DFT results

subsurface interstitial P under the Si-terminated TaSi2(10-12) surface, 1.0 P atoms/nm², most stable site 2.15 to 4.3 Å deep; rev-vdW-DF2 (remark: metastable, as a structure with a displaced host atom lies over 1 eV lower); wavenumber ν̃ of the lowest of three localised phosphorus vibrations in a static lattice 243 cm^-1; ν_mid(P) (middle of 3 modes, fixed host) 353 cm^-1; highest of three vibrational eigenfrequencies with only the P atom free to move 533 cm^-1